Simulation summary

Q: What does AM05 give for Ir2CoPt (P4mm)?
A: The electronic DOS in a window of about ±0.4 eV centered on the Fermi energy is 1.196 states/eV per atom, the spin polarization near EF is -14.28 % and the highest spin moment of any atom is 1.429 Bohr magnetons.

Task: estimate the HSE06 result for a (010) thin film of MgCd4Se5 (~9 Å thick ({110} of the parent cubic lattice), outermost Se replaced by Te).
Answer: ionization potential 5.81 eV

Task: estimate the PBEsol result for neutral antisite Ga on the In sublattice (Ga_In) (site 3 of 4) in In4GaAl2N7 (Cm) (28-atom supercell, referenced to the pure elements).
Answer: formation energy E_f -1.10 eV

Q: What does WC give for Cs2SnBr2Cl2I2 (Fmmm) (remark: doubtful: it includes the strain energy of another functional's geometry)?
A: The mixing enthalpy with respect to I4/mmm Cs2SnBr4I2 and I4/mmm Cs2SnCl4I2 is 1.831 meV/atom.

Task: estimate the optB88-vdW result for the (001) facet of zirconium ditelluride (C2/m) (film thickness 14.5 Å) (remark: doubtful: it includes the strain energy of another functional's geometry).
Answer: surface energy γ 1.04 J/m^2

Q: What does PBEsol give for a neutral Pd-site vacancy (V_Pd) (next to 6 Ga and 3 U) in UPdGa (P31m) (calculated in a cell of 27 atoms)?
A: The electronic DOS in a window of about ±0.4 eV centered on the Fermi energy is 1.928 states/eV per atom, the spin polarization near EF is 63.09 %, the total spin moment per cell is 19.42 Bohr magnetons and the highest spin moment of any atom is 1.950 Bohr magnetons.

Task: estimate the r2SCAN result for a neutral Ge-on-V antisite (site 2 of 3) in V7Ge (I4/mmm) (32-atom cell).
Answer: electronic DOS in a window of about ±0.4 eV centered on the Fermi energy 0.982 states/eV per atom

Q: What does BEEF-vdW give for Rh (Fm-3m)?
A: The electronic DOS in a window of about ±0.4 eV centered on the Fermi energy is 1.577 states/eV per atom.

Task: estimate the HSE12 result for the (100) facet of CdZn4SSe4 (I-4m2) (film thickness 6.0 Å).
Answer: calculated minimum vertical band gap 2.875 eV

Q: What does r2SCAN give for Sr substituting for K in KGeTe3 (P-1) (1 in 6)?
A: The a is 7.353 Å, the b-axis lattice constant is 7.656 Å, the cell parameter along the c axis is 8.059 Å, the average distance from the dopant site to its 7 nearest neighbors is 3.567 Å and the relative change in volume per atom is -0.455 %.

Task: estimate the HSE06 result for In3GaAl2P6 (Cm).
Answer: calculated maximum gap around the Fermi energy 2.123 eV and calculated energy gap between occupied and unoccupied states 2.123 eV

Q: What does PBEsol give for the (110) surface of ScNi5Al4 (P4/mmm) (4.1 Å film) (remark: doubtful)?
A: The electronic DOS in a window of about ±0.2 eV centered on the Fermi energy is 0.565 states/eV per atom.

Task: estimate the r2SCAN result for the (100) surface of Sn5SSe4 (I4/mmm) (8.4 Å film).
Answer: E_vac − E_CBM 3.77 eV

Task: estimate the r2SCAN result for a neutral Ge-site vacancy (V_Ge) (site 1 of 2) in Ge2Si5C5Sn2 (R3m) (42-atom supercell, referenced to the pure elements) (remark: doubtful: two programs disagree under PBEsol).
Answer: formation energy E_f -0.08 eV

Q: What does PBEsol give for the (11-20) facet of BaCuZn2 (R-3m) (film thickness 4.3 Å)?
A: The work function Φ is 3.01 eV.

Q: What does r2SCAN give for Ba substituting for K in KTlCl2 (R3m) (1 in 7)?
A: The total spin moment per cell is 1 Bohr magnetons and the highest spin moment of any atom is 0.129 Bohr magnetons.